Computed values

When AgKTe in P-6m2, #187 is calculated with MN15-L, the harmonic mean of the directional hole effective masses is 0.248 m0.
When LuGeTe in P4/nmm (on the lattice of ScGeTe) is calculated with DFT (LDA), the density of states within about 0.2 eV of the Fermi energy is 0.438 states/eV per atom.